First-principles data

- BaLaAl4 [F-43m]: r²SCAN shear modulus 39.9 GPa, Young's modulus 96.9 GPa, Poisson ratio 0.21, density 4.48 g/cm³, hydrostatic bulk modulus 56.3 GPa, universal anisotropy index 0.01
- orthorhombic Sr2GaAlSe5 [Cmc2_1]: r2SCAN+rVV10 mean Bader basin volume (Sr) 19.0 Å³, mean Bader basin volume (Ga) 13.8 Å³, mean Bader basin volume (Al) 6.7 Å³, mean Bader basin volume (Se) 33.4 Å³